Calculated properties

Crystal, Case, Theory, Remark, Result
"hydroxylated MgO(111), with 13.1 bridging OH per nm²", "reaction O-H* + Si2Cl6 → O-Si(SiCl3)Cl2* + HCl (first ligand exchange; SiCl3 = trichlorosilyl), 0.91 nm² surface cell", transition-state theory on rev-vdW-DF2//r2SCAN+rVV10, r2SCAN+rVV10 missed its lab check on barriers, base-10 logarithm of the forward reaction rate (s⁻¹ per vacant site) for the gaseous reactant at 1 Torr and 200 °C -1.6; base-10 logarithm of the forward reaction rate (s⁻¹ per vacant site) for the gaseous reactant at 1 Torr and 300 °C -1.3; base-10 logarithm of the forward reaction rate (s⁻¹ per vacant site) for the gaseous reactant at 1 Torr and 400 °C -1.1; decimal logarithm of the barrier-crossing rate constant in s⁻¹ from the initial state at 100 °C 6.1; decimal logarithm of the barrier-crossing rate constant in s⁻¹ from the initial state at 200 °C 7.3; decimal logarithm of the barrier-crossing rate constant in s⁻¹ from the initial state at 300 °C 8.1
hydroxylated (0001) surface of hexagonal La2O3 with 10.0 OH groups per nm², "reaction O-TaCl4* + H2O → O-TaCl3(OH)* + HCl (co-reactant's ligand exchange; following O-H* + TaCl5 → O-TaCl4* + HCl; the grafted Ta is bonded to two O of the surface; one surface proton has also moved), surface cell area 1.20 nm²", transition-state theory on HSE06-D3(BJ)//r2SCAN+rVV10, r2SCAN+rVV10 missed its lab check on barriers; a lower path may exist; the products lie above the transition state; the saddle may be that of another motion, "log₁₀ of the rate of crossing the barrier from the gas, per free site, in s⁻¹, at p = 1 Torr and T = 100 °C 1.1; log₁₀ of the rate of crossing the barrier from the gas, per free site, in s⁻¹, at p = 1 Torr and T = 200 °C 1.4; log₁₀ of the rate of crossing the barrier from the gas, per free site, in s⁻¹, at p = 1 Torr and T = 300 °C 1.6; log₁₀ of the rate of crossing the barrier from the gas, per free site, in s⁻¹, at p = 1 Torr and T = 400 °C 1.8; log10 of the rate coefficient in s⁻¹ for crossing the barrier out of the adsorbed state at 100 °C 4.6; log10 of the rate coefficient in s⁻¹ for crossing the barrier out of the adsorbed state at 200 °C 6.6"